Computed values

When a (110)-oriented Mg₅Zn₂O₇ surface (space group Cmc2₁) is calculated with r²SCAN, the ionization energy is 6.05 eV.
When LiAl₅Sb₅I (space group R3m) is calculated with r2SCAN+rVV10, the bulk modulus is 46 GPa.
When NaLiZnB₂O₅ (space group P1̄) is calculated with HSE, the calculated band gap is 5.71 eV.
When thallium triborate (space group P2₁2₁2₁) is calculated with DD-r2SCANH with spin-orbit coupling, the calculated band gap is 6.49 eV.
We ran r²SCAN on PbHf₂₄Si₇O₆₄ (space group P1) and found that its volume is 10.7 Å³/atom.
When TaRuTe₄ (space group Pmn2₁) is calculated with r²SCAN, the formation energy is -0.39 eV/atom.
We ran HSEsol on MgSn3O7 (space group Cc) and found that its volume is 11.3 Å³/atom.
When Al4Sb2Te3 (space group Imm2) is calculated with HSE, the calculated band gap is 1.57 eV.
We ran r²SCAN on Zr2Tl (space group P63/mmc) and found that its net magnetic moment is 0.00 μB/atom.
We ran r²SCAN on Zr2NbGe2 (space group P4/mbm) and found that its bulk modulus is 150 GPa.
We ran r²SCAN on Sc₈RuPd₅CuHg (space group P4/nmm) and found that its net magnetic moment is 0.05 μB/atom.
When LiTiV₂F₁₅ (space group R3c) is calculated with r2SCAN+U+rVV10, the exfoliation energy is 31.4 meV/Å².
When SrLa₄O₆ (space group Cmcm) is calculated with r²SCAN, the density is 6.45 g/cm³, the cohesive energy is 6.39 eV/atom and the states at Fermi level is 0.206 per eV per atom.
We ran r²SCAN on gallium orthovanadate (space group P3₁21) (remark: with most of the surface rearranged) and found that its mean surface energy of the equilibrium shape is 0.74 J/m², its share of the equilibrium shape on its main form of face is 68 %, its flatness of the equilibrium shape is 1, its elongation of the equilibrium shape is 1.04, its sphericity of the equilibrium shape is 0.90 and its formation energy of a 5 nm particle is -2.215 eV per atom.
When Mg₁₀Zn₁₀W₆ON₂₄Te (space group P3) is calculated with r²SCAN, the shear modulus is 61 GPa and the Young's modulus is 158 GPa.
When HgSiS₃ (space group Pnma) is calculated with r²SCAN, the formation energy is -0.52 eV/atom.